DFT results

Task: estimate the r2SCAN+D4 result for a (001)-oriented surface of TaSc2S6 in #12.
Answer: E_vac − E_F 6.79 eV

Q: What does r2SCAN+rVV10 give for a (001)-oriented surface of IrGd2Te in #11?
A: The E_vac − E_F is 4.41 eV.